Hf2ZrW3N6 [P-6], neutral Hf vacancy (site 2 of 2), 36-atom cell, from the pure elements
functional: PBE
remark: doubtful: it includes the strain energy of another functional's geometry
E_form: 4.0 eV